DFT results

Within r2SCAN, Sc<sub>3</sub>In<sub>3</sub>GaN<sub>7</sub> in R3m (+1% (0001) biaxial strain, out-of-plane dimension fixed) is found to have a static permittivity of 69.2.
Within r2SCAN, Ga2SeTe2 in Imm2 (+3% biaxial strain in the (001) plane, other dimensions held) is found to have a static permittivity of 11.5.
Within PBEsol, K2MgSnTe4 in I-42m (remark: doubtful) is found to have a static permittivity of 11.5.
Measurements on CaO (Fm-3m) find a static permittivity of 11.8 (ceramic, at 1 MHz). Within LDA, rock-salt CaO in Fm-3m is found to have a static permittivity of 14.7.
ordered RbMg<sub>0.5</sub>Cd<sub>0.5</sub>F<sub>3</sub> in Fm-3m (+2.25% (001) biaxial strain, out-of-plane dimension fixed) was studied in PBEsol, where its static permittivity equals 9.6.
K3HCl2 in P-3m1 (+1.5% uniaxial strain along [11-20]) was studied in PBEsol, where its static permittivity equals 6.4.
Within r2SCAN, NaZnSeH in R-3m ((11-20) plane strained biaxially by -1.5%) is found to have a static permittivity of 9.3.
When unstrained Ba2ScSbO6 (tetragonal) is measured, the static permittivity is 24.3 (at 1 MHz). Ba<sub>2</sub>ScSbO<sub>6</sub> in Fm-3m ((001) plane strained biaxially by +0.75%) was studied in r2SCAN, where its static permittivity equals 21.2.
LiTaOsSn in F-43m was studied in PBEsol, where its static permittivity equals 37.8.
orthorhombic AgCNS ((001) plane strained biaxially by -2%) was studied in r2SCAN, where its static permittivity equals 7.6.
When unstrained Li2O (Fm-3m) is measured, the static permittivity is 6 (at 7-15 GHz, before irradiation, microwave cavity perturbation). alpha-Li<sub>2</sub>O (uniaxial strain ∥ [001]: +3%) was studied in PBEsol, where its static permittivity equals 7.9.
Na<sub>3</sub>MoO<sub>3</sub>F<sub>3</sub> in R3 ((0001) plane strained biaxially by -4.5%) was studied in PBEsol, where its static permittivity equals 5.9.
Within PBEsol, ordered Sr<sub>0.5</sub>Ca<sub>0.5</sub>O in R-3m is found to have a static permittivity of 18.0.
Within PBEsol, MgCdZnS<sub>3</sub> in R3m (uniaxial strain ∥ [11-20]: -2%) is found to have a static permittivity of 8.5.
Within r2SCAN+D4, Ag<sub>2</sub>CuGaF<sub>6</sub> in C2/m is found to have a static permittivity of 7.4.
CsKNa2C4 in Pmm2 was studied in PBEsol, where its static permittivity equals 8.7.
Tl<sub>2</sub>ZrF<sub>6</sub> in P-3m1 (pressurized to 5 GPa) was studied in SOGGA, where its static permittivity equals 17.7.
Zr<sub>3</sub>GeO<sub>8</sub> in Pmmm was studied in r2SCAN, where its static permittivity equals 34.2.
Within PBEsol, BaSF<sub>6</sub> in C2 is found to have a static permittivity of 12.6.
Within r2SCAN, HgGa<sub>2</sub>S<sub>2</sub>Se<sub>2</sub> in C2 is found to have a static permittivity of 12.0.
Within r2SCAN, Rb<sub>2</sub>PdH<sub>4</sub> in P4<sub>2</sub>/mnm is found to have a static permittivity of 5.5.
Within LDA, cubic YOH in F-43m is found to have a static permittivity of 14.9.
Within r2SCAN+D3(BJ), Mg<sub>3</sub>BeS<sub>2</sub>Se<sub>2</sub> in R3m is found to have a static permittivity of 8.4.
Within PBEsol, Ir<sub>2</sub>SbAsSe<sub>2</sub> in P2<sub>1</sub> is found to have a static permittivity of 23.3.
Sr3GeN3 in R-3 was studied in PBEsol (remark: doubtful), where its static permittivity equals 17.8.
InOF in P2<sub>1</sub>/c was studied in r2SCAN+D4 (remark: doubtful), where its static permittivity equals 17.4.
BeCd4Te5 in I-4 (at 2 GPa) was studied in r2SCAN+D3(BJ), where its static permittivity equals 9.9.
Within PBEsol, NaLiTe in P-62m is found to have a static permittivity of 10.7.
Cu<sub>3</sub>NbSe<sub>3</sub>Te in R3m was studied in PBEsol, where its static permittivity equals 8.9.
NaAl<sub>2</sub>S<sub>3</sub>I in Cm was studied in r2SCAN, where its static permittivity equals 6.6.
CdBe<sub>4</sub>S<sub>2</sub>Se<sub>3</sub> in Imm2 (+3% [010] uniaxial strain, lateral dimensions fixed) was studied in r2SCAN, where its static permittivity equals 8.9.
Ag2SrSnCl6 in R3 was studied in r2SCAN+D3(BJ), where its static permittivity equals 12.3.